Simulation summary

| Formula | Symmetry | Case | Functional | Q$_{Bader}$(Rh), lowest-energy state [e] | Magnetic moment of the rhodium atom in the minimum-energy configuration [μB] | Defect relaxation volume in the ground state [Å3] | Shortest Rh-C distance in the lowest-energy state [angstrom] | Shortest Rh-Ta distance in the lowest-energy state [angstrom] |
|---|---|---|---|---|---|---|---|---|
| TaC | Fm-3m | Rh migration by the interstitial mechanism | DFT (r2SCAN) | -0.27 | 0 | 24.2 | 2.07 | 2.35 |